Relaxed structures from a DFT study of SiH2Cl adsorbed on Si-terminated TaSi2(10-12) precovered with 7.9 Br per nm²

They can include metastable forms and reference structures, such as a clean host or a free molecule. Learned potentials proposed many of the starting structures, and made any amorphous part.

A slab (Br12ClH2Si61Ta27), relaxed in rev-vdW-DF2 with the first 45 atoms held:
103
Lattice="14.3049 0 0 -4.6427 10.6756 0 0 0 25" pbc="T T F"
Si 10.787 1.638 6
Si 6.519 2.264 6.038
Si -0.298 5.197 6
Si 9.74 5.822 6.038
Si 2.923 8.755 6
Si -1.344 9.381 6.038
Si 13.721 0.529 6.488
Si 2.636 4.087 6.488
Si 5.857 7.646 6.488
Ta 8.317 0.564 6.88
Si 4.068 1.101 6.86
Ta 11.538 4.123 6.88
Si 7.289 4.66 6.86
Ta 0.454 7.681 6.88
Si 10.509 8.218 6.86
Ta 0.257 3.004 7.31
Ta 3.478 6.563 7.31
Ta 6.698 10.121 7.31
Ta 1.67 0.107 7.74
Ta 4.891 3.665 7.74
Ta 8.112 7.224 7.74
Si 9.069 3.049 7.759
Si -2.015 6.607 7.759
Si 1.205 10.166 7.759
Si 12.182 1.921 8.132
Si 1.098 5.48 8.132
Si 4.319 9.038 8.132
Si 6.761 2.045 8.581
Si 2.493 2.671 8.62
Si 9.981 5.604 8.581
Si 5.714 6.229 8.62
Si -1.103 9.162 8.581
Si 8.935 9.788 8.62
Si 9.695 0.936 9.069
Si -1.389 4.494 9.069
Si 1.831 8.053 9.069
Si 0.042 1.508 9.442
Si 3.263 5.067 9.442
Si 6.483 8.625 9.442
Ta 4.291 0.971 9.461
Ta 7.512 4.53 9.461
Ta 10.733 8.088 9.461
Ta 10.536 3.411 9.891
Ta -0.548 6.97 9.891
Ta 2.672 10.528 9.891
Ta 11.94 0.489 10.234
Si 5.043 3.439 10.319
Ta 0.875 4.056 10.318
Ta 4.087 7.639 10.301
Si -2.805 10.586 10.304
Si 8.3 7.027 10.354
Si 8.16 2.328 10.677
Si 11.381 5.869 10.69
Si 0.315 9.432 10.674
Si 1.695 6.656 11.143
Si 9.178 9.583 11.106
Si 5.898 6.009 11.211
Si 2.675 2.432 11.268
Si 12.766 3.063 11.273
Si 4.903 10.177 11.309
Si -2.181 8.466 11.687
Si 5.638 1.352 11.771
Si 8.911 4.928 11.77
Ta 0.279 1.351 11.954
Ta 3.506 4.988 11.953
Si 10.282 1.944 12.136
Si -0.774 5.446 12.065
Ta 6.788 8.561 12.063
Si 2.474 9.09 12.142
Ta 3.328 0.18 12.404
Ta 6.545 3.775 12.379
Ta 9.717 7.423 12.558
Si 12.19 0.77 12.797
Ta 7.893 0.922 12.795
Ta 0.087 7.948 12.79
Si 1.207 4.38 12.903
Ta 11.166 4.428 12.87
Si 4.078 7.475 12.937
Si 4.181 2.765 13.245
Si 7.342 6.311 13.156
Si -3.649 9.853 13.173
Si -2.249 6.756 13.46
Si 8.809 3.19 13.705
Si 0.985 10.274 13.661
Si 2.03 6.471 13.83
Si 8.379 9.544 13.937
Br 0.663 2.627 14.323
Si 5.553 8.63 14.333
Br 6.115 5.08 14.738
Br 9.351 0.109 14.899
Br -2.282 10.467 15.001
Br 9.18 6.663 15.123
Br 11.949 3.952 15.2
Br -0.985 7.382 15.285
Br 4.158 2.613 15.546
Br 8.693 3.194 16.011
Br 2.332 5.967 16.035
Si 1.638 10.336 15.969
H 2.55 9.165 16.09
Br 8.389 10.142 16.115
H 6.909 0.931 16.404
Br 5.595 7.893 16.463
Cl 0.12 9.98 17.351

A slab (Br12ClH2Si61Ta27), relaxed in rev-vdW-DF2 with the first 45 atoms held:
103
Lattice="14.3049 0 0 -4.6427 10.6756 0 0 0 25" pbc="T T F"
Si 10.787 1.638 6
Si 6.519 2.264 6.038
Si -0.298 5.197 6
Si 9.74 5.822 6.038
Si 2.923 8.755 6
Si -1.344 9.381 6.038
Si 13.721 0.529 6.488
Si 2.636 4.087 6.488
Si 5.857 7.646 6.488
Ta 8.317 0.564 6.88
Si 4.068 1.101 6.86
Ta 11.538 4.123 6.88
Si 7.289 4.66 6.86
Ta 0.454 7.681 6.88
Si 10.509 8.218 6.86
Ta 0.257 3.004 7.31
Ta 3.478 6.563 7.31
Ta 6.698 10.121 7.31
Ta 1.67 0.107 7.74
Ta 4.891 3.665 7.74
Ta 8.112 7.224 7.74
Si 9.069 3.049 7.759
Si -2.015 6.607 7.759
Si 1.205 10.166 7.759
Si 12.182 1.921 8.132
Si 1.098 5.48 8.132
Si 4.319 9.038 8.132
Si 6.761 2.045 8.581
Si 2.493 2.671 8.62
Si 9.981 5.604 8.581
Si 5.714 6.229 8.62
Si -1.103 9.162 8.581
Si 8.935 9.788 8.62
Si 9.695 0.936 9.069
Si -1.389 4.494 9.069
Si 1.831 8.053 9.069
Si 0.042 1.508 9.442
Si 3.263 5.067 9.442
Si 6.483 8.625 9.442
Ta 4.291 0.971 9.461
Ta 7.512 4.53 9.461
Ta 10.733 8.088 9.461
Ta 10.536 3.411 9.891
Ta -0.548 6.97 9.891
Ta 2.672 10.528 9.891
Ta 0.855 4.049 10.23
Ta 11.954 0.52 10.297
Si 5.054 3.465 10.293
Si 8.263 7.018 10.317
Ta 4.09 7.629 10.325
Si -2.782 10.583 10.349
Si 8.186 2.299 10.701
Si 11.376 5.87 10.691
Si 0.293 9.421 10.681
Si 2.743 2.472 11.105
Si 9.129 9.571 11.212
Si 4.911 10.227 11.162
Si 12.772 3.075 11.32
Si 5.883 6.026 11.273
Si 1.677 6.631 11.274
Si 5.703 1.323 11.716
Si 8.893 4.916 11.705
Si -2.182 8.48 11.758
Ta 3.495 4.914 11.958
Ta 6.732 8.568 11.953
Ta 0.361 1.443 12.058
Si -0.831 5.497 12.12
Si 2.401 9.032 12.102
Si 10.43 1.963 12.151
Ta 6.531 3.77 12.364
Ta 9.754 7.341 12.39
Ta 3.294 0.3 12.529
Si 1.087 4.324 12.782
Si 12.043 0.373 12.922
Ta 7.981 0.819 12.863
Ta 11.108 4.466 12.868
Ta 0.053 7.985 12.872
Si 4.416 8.028 12.938
Si 4.241 2.736 13.148
Si 7.365 6.332 13.245
Si -3.724 9.87 13.16
Si 8.789 3.143 13.46
Si 0.956 10.329 13.584
Si -2.299 6.755 13.747
Si 5.349 10.106 13.848
Si 1.991 2.455 13.915
Br 3.816 6.206 14.288
Si 13.529 1.517 14.36
Br 9.312 8.645 14.731
H 7.991 1.039 14.877
Br -1.536 3.66 14.925
Br 5.7 3.392 14.981
Br 0.758 7.19 15.124
Br -1.893 10.166 15.082
Br 9.597 4.225 15.299
Si 6.722 0.263 15.496
Br 7.009 6.5 15.521
Br 5.951 9.953 16.032
Br 2.074 3.069 16.093
Br -2.44 6.785 16.071
Br 13.712 0.793 16.481
H 6.185 1.228 16.474
Cl 2.759 9.373 16.643

A slab (Br12ClH2Si61Ta27), relaxed in rev-vdW-DF2 with the first 45 atoms held:
103
Lattice="14.3049 0 0 -4.6427 10.6756 0 0 0 25" pbc="T T F"
Si 10.787 1.638 6
Si 6.519 2.264 6.038
Si -0.298 5.197 6
Si 9.74 5.822 6.038
Si 2.923 8.755 6
Si -1.344 9.381 6.038
Si 13.721 0.529 6.488
Si 2.636 4.087 6.488
Si 5.857 7.646 6.488
Ta 8.317 0.564 6.88
Si 4.068 1.101 6.86
Ta 11.538 4.123 6.88
Si 7.289 4.66 6.86
Ta 0.454 7.681 6.88
Si 10.509 8.218 6.86
Ta 0.257 3.004 7.31
Ta 3.478 6.563 7.31
Ta 6.698 10.121 7.31
Ta 1.67 0.107 7.74
Ta 4.891 3.665 7.74
Ta 8.112 7.224 7.74
Si 9.069 3.049 7.759
Si -2.015 6.607 7.759
Si 1.205 10.166 7.759
Si 12.182 1.921 8.132
Si 1.098 5.48 8.132
Si 4.319 9.038 8.132
Si 6.761 2.045 8.581
Si 2.493 2.671 8.62
Si 9.981 5.604 8.581
Si 5.714 6.229 8.62
Si -1.103 9.162 8.581
Si 8.935 9.788 8.62
Si 9.695 0.936 9.069
Si -1.389 4.494 9.069
Si 1.831 8.053 9.069
Si 0.042 1.508 9.442
Si 3.263 5.067 9.442
Si 6.483 8.625 9.442
Ta 4.291 0.971 9.461
Ta 7.512 4.53 9.461
Ta 10.733 8.088 9.461
Ta 10.536 3.411 9.891
Ta -0.548 6.97 9.891
Ta 2.672 10.528 9.891
Ta 11.941 0.518 10.26
Si 5.046 3.473 10.312
Ta 0.855 4.074 10.276
Si 8.279 7.003 10.324
Ta 4.1 7.62 10.314
Si -2.784 10.588 10.361
Si 8.178 2.313 10.68
Si 11.38 5.885 10.693
Si 0.28 9.422 10.692
Si 4.932 10.201 11.113
Si 12.801 3.127 11.185
Si 9.127 9.569 11.202
Si 2.63 2.452 11.259
Si 5.943 6.027 11.28
Si 1.677 6.635 11.259
Si 5.674 1.355 11.722
Si -2.197 8.461 11.7
Si 8.852 4.93 11.767
Ta 3.531 4.984 11.935
Ta 6.76 8.549 11.932
Ta 0.21 1.436 12.054
Si 10.385 1.88 12.093
Si -0.776 5.467 12.139
Si 2.44 8.95 12.062
Ta 6.529 3.752 12.437
Ta 9.782 7.365 12.402
Ta 3.32 0.199 12.565
Si 12.18 0.298 12.836
Ta 7.993 0.789 12.775
Ta 11.092 4.386 12.786
Ta 0.017 8.004 12.892
Si 4.47 8.042 12.921
Si 1.261 4.52 12.97
Si 4.18 2.842 13.081
Si -3.752 9.929 13.133
Si 7.433 6.419 13.295
Si 1.059 10.296 13.448
Si 8.807 3.092 13.47
Si -2.259 6.619 13.726
Si 12.558 2.505 13.839
Si 5.4 10.137 13.815
Si 0.582 2.775 14.293
Br 4.063 6.221 14.276
Br 9.52 8.772 14.851
Br -1.412 9.298 14.879
Br 3.283 1.78 14.951
Br 6.074 3.614 15.05
Br 1.048 7.005 15.054
Br 9.835 4.091 15.24
Br 6.905 0.288 15.288
Br 7.33 6.54 15.581
Br 12.216 1.567 15.969
Br -2.196 6.31 16.028
Br 5.444 9.502 16.007
Si 0.776 3.358 16.57
H 1.996 4.215 16.673
H -0.423 4.048 17.102
Cl 1.157 1.672 17.732

A slab (Br12Si60Ta27), relaxed in rev-vdW-DF2 with the first 45 atoms held:
99
Lattice="14.3049 0 0 -4.6427 10.6756 0 0 0 25" pbc="T T F"
Si 10.787 1.638 6
Si 6.519 2.264 6.038
Si -0.298 5.197 6
Si 9.74 5.822 6.038
Si 2.923 8.755 6
Si -1.344 9.381 6.038
Si 13.721 0.529 6.488
Si 2.636 4.087 6.488
Si 5.857 7.646 6.488
Ta 8.317 0.564 6.88
Si 4.068 1.101 6.86
Ta 11.538 4.123 6.88
Si 7.289 4.66 6.86
Ta 0.454 7.681 6.88
Si 10.509 8.218 6.86
Ta 0.257 3.004 7.31
Ta 3.478 6.563 7.31
Ta 6.698 10.121 7.31
Ta 1.67 0.107 7.74
Ta 4.891 3.665 7.74
Ta 8.112 7.224 7.74
Si 9.069 3.049 7.759
Si -2.015 6.607 7.759
Si 1.205 10.166 7.759
Si 12.182 1.921 8.132
Si 1.098 5.48 8.132
Si 4.319 9.038 8.132
Si 6.761 2.045 8.581
Si 2.493 2.671 8.62
Si 9.981 5.604 8.581
Si 5.714 6.229 8.62
Si -1.103 9.162 8.581
Si 8.935 9.788 8.62
Si 9.695 0.936 9.069
Si -1.389 4.494 9.069
Si 1.831 8.053 9.069
Si 0.042 1.508 9.442
Si 3.263 5.067 9.442
Si 6.483 8.625 9.442
Ta 4.291 0.971 9.461
Ta 7.512 4.53 9.461
Ta 10.733 8.088 9.461
Ta 10.536 3.411 9.891
Ta -0.548 6.97 9.891
Ta 2.672 10.528 9.891
Ta 11.942 0.49 10.234
Si 5.043 3.441 10.319
Ta 0.875 4.058 10.321
Ta 4.083 7.637 10.299
Si -2.809 10.589 10.305
Si 8.299 7.025 10.36
Si 8.16 2.317 10.675
Si 11.379 5.871 10.696
Si 0.317 9.444 10.685
Si 9.178 9.583 11.113
Si 5.901 6.001 11.213
Si 1.692 6.662 11.152
Si 2.671 2.439 11.285
Si 12.762 3.064 11.276
Si 4.907 10.194 11.328
Si 5.624 1.337 11.736
Si -2.174 8.468 11.696
Si 8.903 4.919 11.788
Ta 0.274 1.353 11.962
Ta 3.507 4.987 11.959
Si -0.774 5.456 12.067
Ta 6.78 8.566 12.077
Si 2.49 9.078 12.111
Si 10.264 1.939 12.182
Ta 3.331 0.184 12.395
Ta 6.546 3.762 12.384
Ta 9.723 7.424 12.562
Si 12.174 0.751 12.799
Ta 7.851 0.896 12.797
Ta 0.107 7.968 12.822
Si 1.204 4.405 12.918
Ta 11.166 4.435 12.88
Si 4.112 7.473 12.919
Si 7.34 6.315 13.166
Si -3.643 9.854 13.187
Si 4.196 2.744 13.255
Si -2.248 6.769 13.475
Si 1.026 10.355 13.625
Si 8.786 3.158 13.736
Si 2.058 6.501 13.84
Si 8.379 9.54 13.946
Br 0.65 2.635 14.325
Si 5.541 8.653 14.356
Br 6.121 5.063 14.735
Br -2.247 10.47 15.024
Br 4.433 10.63 15.015
Br 9.174 6.654 15.123
Br 11.944 3.959 15.207
Br -0.954 7.378 15.303
Br 4.147 2.627 15.553
Br 8.692 3.147 16.038
Br 2.38 6.027 16.046
Br 8.385 10.157 16.116
Br 5.664 7.85 16.462
